Relaxed structures from a DFT study of interstitial Be at the In core of the 30° Shockley partial in InP (F-43m)

They can include metastable forms and reference structures, such as a clean host or a free molecule. Learned potentials proposed many of the starting structures, and made any amorphous part.

The defect in the perfect supercell (BeIn288P288, charge +2), relaxed in r2SCAN:
577
Lattice="21.7031 -20.4618 0 21.7031 20.4618 0 0 0 16.707" pbc="T T T"
P 21.697 -17.911 0
In 24.108 -17.058 0
P 16.879 -14.491 0
P 24.108 -14.499 -0.001
In 19.29 -13.639 0
P 12.057 -11.08 0
P 19.289 -11.082 -0.001
In 14.468 -10.228 0
P 14.468 -7.67 0
In 9.646 -6.819 0
P 9.645 -4.26 0
P 16.879 -4.261 -0.002
P 38.549 -4.28 0.002
In 4.826 -3.407 0.001
In 12.056 -3.41 0
P 40.983 -0.865 0.001
P 4.826 -0.848 0.001
P 12.056 -0.849 0
In 7.238 0.006 0
In 14.467 -0.001 -0.001
P 7.242 2.572 0.001
P 14.47 2.565 0.001
P 21.707 2.555 -0.001
P 36.172 2.563 -0.001
In 9.654 3.42 0
In 16.89 3.394 0.001
In 38.584 3.416 0
P 9.65 6.006 0.001
P 16.895 5.958 0.003
P 24.12 5.966 0
P 31.35 5.971 0
In 12.069 6.801 0.024
In 19.312 6.807 0.002
In 26.532 6.82 -0.001
In 33.761 6.825 0
P 19.307 9.369 0.004
P 26.531 9.378 0.001
P 12.076 9.571 0.032
In 21.724 10.228 0.002
In 28.942 10.233 0.001
P 14.294 12.706 0.033
P 21.698 12.785 0.003
P 28.937 12.79 0.001
In 16.903 13.637 0.025
In 24.118 13.643 0.001
P 24.114 16.2 0.001
In 19.285 17.04 0.001
In 21.698 20.454 0
Be 34.075 -8.748 0.542
P 32.668 -7.754 1.946
In 20.499 -17.048 2.089
P 20.496 -14.492 2.088
P 27.714 -14.506 2.089
In 15.674 -13.637 2.088
In 22.905 -13.642 2.088
P 15.673 -11.081 2.088
P 22.904 -11.084 2.086
P 30.064 -11.114 2.087
In 10.853 -10.228 2.089
In 18.083 -10.228 2.087
In 25.309 -10.23 2.086
P 10.851 -7.67 2.088
P 18.084 -7.671 2.087
P 25.318 -7.674 2.082
In 13.262 -6.819 2.088
In 20.494 -6.82 2.085
In 27.716 -6.808 2.072
P 6.028 -4.261 2.089
P 13.261 -4.26 2.088
P 20.495 -4.263 2.085
P 27.725 -4.258 2.077
P 34.968 -4.178 2.088
In 8.44 -3.409 2.088
In 15.672 -3.41 2.087
In 22.903 -3.409 2.083
In 30.126 -3.399 2.073
In 37.406 -3.375 2.105
P 1.201 -0.856 2.089
P 22.909 -0.853 2.085
P 30.144 -0.85 2.081
P 8.439 -0.849 2.088
P 15.673 -0.849 2.087
P 37.382 -0.833 2.089
In 3.615 -0.006 2.088
In 10.85 -0.001 2.087
In 18.087 -0.007 2.087
In 25.317 0.003 2.083
In 32.551 0.012 2.086
In 39.799 0.012 2.091
P 3.61 2.552 2.088
P 10.851 2.566 2.089
P 18.091 2.553 2.091
P 25.322 2.558 2.086
P 32.555 2.563 2.087
P 39.79 2.564 2.088
In 6.02 3.396 2.09
In 13.261 3.406 2.086
In 20.504 3.402 2.088
In 27.733 3.412 2.085
In 34.967 3.418 2.088
P 13.274 5.99 2.107
P 20.507 5.962 2.092
P 27.735 5.968 2.088
P 34.966 5.972 2.088
In 8.417 6.782 2.104
In 15.709 6.78 2.104
In 22.92 6.817 2.089
In 30.146 6.824 2.088
P 15.72 9.346 2.135
P 22.917 9.376 2.092
P 30.145 9.381 2.089
In 18.136 10.212 2.105
In 25.331 10.231 2.089
P 18.069 12.77 2.109
P 25.319 12.789 2.089
In 20.501 13.644 2.087
In 27.733 13.643 2.089
P 20.49 16.196 2.09
In 22.91 17.05 2.088
In 35.052 -6.676 2.238
In 10.744 10.101 2.238
P 28.96 -7.685 4.137
P 31.368 -4.28 4.138
P 21.702 -17.903 4.177
In 24.112 -17.054 4.178
P 16.88 -14.49 4.177
P 24.108 -14.496 4.177
In 19.29 -13.638 4.177
In 26.515 -13.649 4.182
P 12.057 -11.08 4.177
P 19.289 -11.081 4.176
P 26.507 -11.089 4.178
In 14.468 -10.228 4.176
In 21.697 -10.23 4.175
In 28.904 -10.242 4.203
P 14.467 -7.67 4.176
P 21.702 -7.673 4.173
In 9.646 -6.819 4.177
In 16.877 -6.819 4.175
In 24.108 -6.818 4.171
In 31.355 -6.825 4.193
P 9.644 -4.261 4.176
P 16.878 -4.26 4.175
P 24.111 -4.263 4.17
P 38.59 -4.254 4.187
In 4.823 -3.412 4.177
In 12.055 -3.411 4.176
In 19.289 -3.412 4.174
In 26.515 -3.403 4.168
In 33.76 -3.374 4.204
P 4.819 -0.855 4.177
P 19.292 -0.854 4.176
P 26.525 -0.85 4.17
P 12.055 -0.849 4.176
P 33.76 -0.832 4.178
P 40.997 -0.847 4.179
In 0.005 0.003 4.179
In 7.231 -0.007 4.178
In 14.466 -0.001 4.174
In 21.702 -0.003 4.174
In 28.934 0.004 4.17
In 36.176 0.015 4.183
P 7.229 2.553 4.179
P 14.468 2.565 4.176
P 21.706 2.555 4.177
P 28.939 2.558 4.173
P 36.173 2.566 4.177
In 9.64 3.393 4.183
In 16.888 3.392 4.182
In 24.118 3.409 4.175
In 31.348 3.417 4.176
In 38.585 3.418 4.178
P 9.64 5.958 4.186
P 16.896 5.953 4.195
P 24.12 5.967 4.178
P 31.35 5.971 4.176
In 12.053 6.78 4.212
In 19.31 6.808 4.184
In 26.532 6.821 4.176
In 33.761 6.825 4.177
P 12.076 9.346 4.235
P 19.311 9.368 4.196
P 26.53 9.378 4.178
In 14.48 10.223 4.193
In 21.724 10.229 4.183
In 28.942 10.233 4.177
P 14.505 12.782 4.236
P 21.697 12.787 4.177
P 28.936 12.79 4.177
In 24.116 13.642 4.176
In 16.917 13.659 4.213
P 24.111 16.198 4.177
In 19.305 17.062 4.184
P 25.332 -7.674 6.249
P 32.58 -7.691 6.245
In 27.74 -6.817 6.244
P 27.735 -4.265 6.247
In 30.143 -3.419 6.245
P 30.149 -0.863 6.248
In 20.498 -17.048 6.266
P 20.495 -14.492 6.265
P 27.725 -14.499 6.268
In 15.675 -13.636 6.266
In 22.904 -13.642 6.266
P 15.673 -11.08 6.265
P 22.902 -11.084 6.265
P 30.137 -11.093 6.271
In 10.853 -10.228 6.265
In 18.083 -10.228 6.264
In 25.306 -10.231 6.269
P 10.849 -7.671 6.266
P 18.084 -7.67 6.263
In 13.261 -6.819 6.265
In 20.493 -6.821 6.261
In 34.979 -6.801 6.306
P 6.026 -4.263 6.266
P 13.26 -4.261 6.264
P 20.495 -4.264 6.262
P 34.973 -4.253 6.271
In 8.439 -3.414 6.266
In 15.671 -3.41 6.263
In 22.903 -3.409 6.259
In 37.387 -3.394 6.276
P 1.206 -0.852 6.267
P 8.437 -0.855 6.266
P 22.909 -0.853 6.261
P 15.672 -0.849 6.263
P 37.381 -0.844 6.268
In 3.618 -0.002 6.266
In 10.849 -0.009 6.267
In 18.086 -0.008 6.265
In 25.317 0.002 6.259
In 32.551 0.015 6.269
In 39.795 0.009 6.268
P 3.614 2.556 6.266
P 10.85 2.552 6.269
P 18.09 2.551 6.27
P 25.323 2.558 6.263
P 32.555 2.566 6.265
P 39.789 2.563 6.266
In 6.024 3.402 6.268
In 13.263 3.391 6.274
In 20.503 3.403 6.266
In 27.733 3.413 6.261
In 34.967 3.419 6.266
P 13.272 5.953 6.286
P 20.506 5.962 6.272
P 27.735 5.968 6.264
P 34.967 5.973 6.265
In 8.429 6.806 6.276
In 15.682 6.809 6.274
In 22.918 6.818 6.267
In 30.146 6.824 6.265
P 15.683 9.373 6.272
P 22.917 9.376 6.271
P 30.145 9.381 6.266
In 10.838 10.213 6.306
In 18.1 10.228 6.275
In 25.33 10.231 6.268
P 18.103 12.785 6.287
P 25.317 12.789 6.265
In 20.516 13.646 6.275
In 27.732 13.641 6.265
P 20.502 16.201 6.27
In 22.916 17.055 6.268
P 21.706 -7.673 8.346
P 28.938 -7.676 8.334
In 24.115 -6.819 8.339
In 31.338 -6.813 8.326
P 24.116 -4.264 8.344
P 31.352 -4.262 8.335
In 26.522 -3.408 8.338
P 26.528 -0.854 8.343
In 28.937 -0.001 8.338
P 28.941 2.555 8.346
P 21.702 -17.903 8.354
In 24.112 -17.053 8.354
P 16.88 -14.49 8.354
P 24.11 -14.495 8.354
In 19.29 -13.638 8.354
In 26.517 -13.645 8.355
P 12.057 -11.08 8.354
P 19.288 -11.081 8.353
P 26.519 -11.087 8.352
In 14.468 -10.227 8.354
In 21.697 -10.23 8.353
In 28.922 -10.233 8.355
P 14.467 -7.67 8.353
In 9.643 -6.821 8.354
In 16.877 -6.817 8.352
P 9.643 -4.263 8.354
P 16.877 -4.259 8.353
P 38.589 -4.259 8.358
In 4.825 -3.411 8.355
In 12.055 -3.414 8.354
In 19.289 -3.414 8.351
In 33.758 -3.394 8.355
P 4.821 -0.854 8.355
P 12.056 -0.854 8.355
P 19.292 -0.856 8.352
P 33.762 -0.844 8.352
P 40.996 -0.849 8.355
In 0.003 0.004 8.355
In 7.233 -0.006 8.355
In 14.468 -0.008 8.356
In 21.703 -0.004 8.351
In 36.173 0.012 8.355
P 7.231 2.554 8.355
P 14.471 2.552 8.361
P 21.707 2.554 8.354
P 36.173 2.564 8.354
In 9.641 3.399 8.356
In 16.883 3.401 8.356
In 24.118 3.409 8.351
In 31.348 3.418 8.353
In 38.585 3.417 8.354
P 9.644 5.961 8.357
P 16.887 5.963 8.359
P 24.12 5.966 8.355
P 31.35 5.972 8.354
In 12.053 6.806 8.365
In 19.3 6.814 8.358
In 26.532 6.821 8.353
In 33.761 6.826 8.354
P 12.065 9.368 8.371
P 19.299 9.374 8.36
P 26.531 9.378 8.355
In 14.474 10.228 8.357
In 21.713 10.23 8.357
In 28.942 10.233 8.354
P 14.481 12.785 8.372
P 21.709 12.787 8.362
P 28.933 12.79 8.355
In 24.123 13.642 8.358
In 16.892 13.651 8.367
P 24.115 16.199 8.356
In 19.3 17.06 8.357
In 20.498 -17.049 10.443
P 20.495 -14.492 10.442
P 27.727 -14.497 10.441
In 15.674 -13.636 10.442
In 22.904 -13.642 10.442
P 15.673 -11.08 10.442
P 22.904 -11.085 10.441
P 30.138 -11.088 10.438
In 10.853 -10.228 10.443
In 18.083 -10.228 10.441
In 25.31 -10.232 10.439
In 32.54 -10.229 10.437
P 10.85 -7.67 10.443
P 18.086 -7.67 10.439
P 25.314 -7.675 10.431
P 32.554 -7.673 10.41
In 13.261 -6.819 10.442
In 20.497 -6.821 10.436
In 27.715 -6.814 10.417
In 34.96 -6.806 10.438
P 6.026 -4.263 10.444
P 13.261 -4.26 10.443
P 20.498 -4.264 10.438
P 27.729 -4.261 10.427
P 34.969 -4.256 10.438
In 8.439 -3.413 10.443
In 15.671 -3.409 10.443
In 22.907 -3.412 10.434
In 30.132 -3.397 10.418
In 37.381 -3.397 10.439
P 1.205 -0.852 10.443
P 8.437 -0.854 10.443
P 22.911 -0.855 10.437
P 15.672 -0.848 10.448
P 30.144 -0.846 10.43
P 37.379 -0.846 10.442
In 3.618 -0.001 10.443
In 10.849 -0.007 10.442
In 18.086 -0.008 10.44
In 25.32 0 10.433
In 32.553 0.011 10.439
In 39.793 0.008 10.442
P 3.614 2.557 10.442
P 10.85 2.555 10.443
P 18.09 2.552 10.441
P 25.324 2.556 10.438
P 32.556 2.564 10.441
P 39.789 2.562 10.443
In 6.024 3.405 10.441
In 13.261 3.4 10.445
In 20.502 3.404 10.441
In 27.735 3.409 10.435
In 34.967 3.418 10.442
P 13.266 5.963 10.45
P 20.505 5.963 10.443
P 27.736 5.966 10.44
P 34.967 5.972 10.442
In 8.429 6.813 10.438
In 15.678 6.811 10.443
In 22.918 6.818 10.442
In 30.145 6.825 10.442
P 15.683 9.373 10.44
P 22.917 9.376 10.442
P 30.145 9.381 10.443
In 18.096 10.23 10.444
In 25.329 10.231 10.443
P 25.317 12.788 10.45
In 20.506 13.646 10.447
In 27.731 13.641 10.446
P 20.5 16.2 10.444
In 22.914 17.054 10.443
P 18.092 12.787 10.451
P 21.702 -17.903 12.531
In 24.113 -17.053 12.53
P 16.879 -14.492 12.531
P 24.111 -14.495 12.531
In 19.289 -13.639 12.53
In 26.519 -13.645 12.527
P 12.058 -11.08 12.531
P 19.288 -11.082 12.529
P 26.519 -11.086 12.528
In 14.468 -10.227 12.53
In 21.697 -10.231 12.528
In 28.92 -10.228 12.512
P 14.468 -7.67 12.53
P 21.701 -7.674 12.526
P 28.921 -7.672 12.508
In 9.646 -6.819 12.531
In 16.879 -6.819 12.528
In 24.108 -6.819 12.521
In 31.31 -6.793 12.459
P 9.645 -4.26 12.532
P 16.879 -4.261 12.53
P 24.113 -4.263 12.523
P 38.586 -4.257 12.527
P 31.343 -4.247 12.509
In 4.822 -3.412 12.532
In 12.056 -3.41 12.531
In 19.291 -3.413 12.526
In 26.518 -3.406 12.515
In 33.752 -3.394 12.513
P 4.82 -0.854 12.532
P 19.294 -0.855 12.528
P 26.526 -0.852 12.523
P 12.055 -0.848 12.533
P 33.761 -0.845 12.528
P 40.995 -0.849 12.531
In 0.003 0.003 12.53
In 7.231 -0.005 12.53
In 14.465 0.004 12.536
In 21.705 -0.004 12.525
In 28.934 0.005 12.52
In 36.173 0.009 12.528
P 7.231 2.556 12.53
P 14.465 2.57 12.541
P 21.708 2.554 12.528
P 28.939 2.559 12.526
P 36.172 2.562 12.531
In 9.64 3.401 12.527
In 16.887 3.394 12.529
In 24.119 3.408 12.527
In 31.349 3.417 12.528
In 38.584 3.415 12.531
P 9.641 5.964 12.526
P 16.892 5.955 12.522
P 24.121 5.965 12.529
P 31.35 5.972 12.53
In 12.045 6.813 12.522
In 19.306 6.811 12.531
In 26.533 6.819 12.529
In 33.761 6.826 12.53
P 12.059 9.375 12.524
P 19.309 9.371 12.523
P 26.53 9.377 12.531
In 14.462 10.236 12.504
In 21.722 10.23 12.53
In 28.942 10.233 12.531
P 14.472 12.788 12.524
P 21.691 12.787 12.543
P 28.937 12.79 12.533
In 24.111 13.642 12.537
In 16.884 13.655 12.524
P 24.11 16.198 12.534
In 19.299 17.06 12.528
In 20.496 -17.051 14.619
P 20.494 -14.495 14.619
P 27.728 -14.495 14.618
In 15.674 -13.637 14.619
In 22.903 -13.643 14.617
P 15.673 -11.081 14.619
P 22.902 -11.085 14.617
P 30.13 -11.086 14.611
In 10.853 -10.228 14.619
In 18.083 -10.228 14.618
In 25.306 -10.231 14.612
In 32.51 -10.205 14.551
P 10.851 -7.67 14.619
P 18.085 -7.671 14.617
P 25.315 -7.674 14.611
P 32.523 -7.651 14.558
In 13.263 -6.819 14.618
In 20.494 -6.821 14.614
In 27.714 -6.811 14.595
In 34.927 -6.788 14.552
P 6.028 -4.261 14.62
P 13.262 -4.26 14.619
P 20.497 -4.264 14.615
P 27.726 -4.259 14.607
P 34.963 -4.25 14.611
In 8.44 -3.409 14.62
In 15.673 -3.41 14.617
In 22.905 -3.41 14.611
In 30.128 -3.398 14.595
In 37.379 -3.398 14.605
P 1.202 -0.855 14.62
P 22.91 -0.854 14.615
P 8.44 -0.848 14.619
P 15.674 -0.849 14.62
P 30.143 -0.847 14.611
P 37.377 -0.85 14.619
In 3.616 -0.002 14.62
In 10.851 0.001 14.62
In 18.088 -0.007 14.617
In 25.318 0.002 14.611
In 32.551 0.014 14.612
In 39.791 0.004 14.618
P 3.615 2.556 14.62
P 10.851 2.568 14.62
P 18.092 2.553 14.618
P 25.323 2.557 14.616
P 32.555 2.565 14.617
P 39.788 2.558 14.62
In 6.025 3.405 14.618
In 13.257 3.419 14.63
In 20.505 3.402 14.617
In 27.733 3.412 14.615
In 34.967 3.418 14.618
P 13.262 6.006 14.627
P 20.507 5.962 14.618
P 27.735 5.968 14.618
P 34.966 5.972 14.619
In 8.429 6.815 14.604
In 15.701 6.781 14.613
In 22.921 6.817 14.618
In 30.146 6.824 14.618
P 15.719 9.348 14.554
P 22.917 9.375 14.619
P 30.145 9.38 14.619
In 18.133 10.219 14.614
In 25.33 10.23 14.62
P 18.051 12.777 14.629
P 25.319 12.788 14.621
In 20.488 13.643 14.631
In 27.733 13.643 14.62
P 20.489 16.196 14.621
In 22.909 17.051 14.621
In 31.303 -6.789 16.631
In 26.515 -13.648 16.704
P 26.513 -11.088 16.703
In 21.697 -10.23 16.705
In 28.908 -10.226 16.681
P 21.701 -7.673 16.704
P 28.924 -7.673 16.693
In 16.878 -6.819 16.705
In 24.107 -6.818 16.7
P 24.111 -4.262 16.701
P 31.344 -4.251 16.693
In 19.29 -3.413 16.704
In 26.515 -3.403 16.695
In 33.745 -3.385 16.682
P 19.293 -0.855 16.705
P 26.525 -0.85 16.701
P 33.759 -0.84 16.703
In 21.704 -0.003 16.703
In 28.933 0.005 16.699
In 36.174 0.012 16.704
P 28.939 2.559 16.704
In 24.118 3.409 16.704
In 31.348 3.417 16.705
In 14.654 10.1 16.692
